Simulation summary

Ti2Co4Al3 (space group P-3m1) | HSEsol | density of states N(E) averaged over approximately E_F ± 0.2 eV 0.206 states/eV per atom | spin polarization near E_F 98.25 % | maximum spin magnetic moment on a single atom 1.645 μB